First-principles data

With HSE06, we obtain for In3AlAs2SbP (space group Cm) a calculated band gap of 0.75 eV.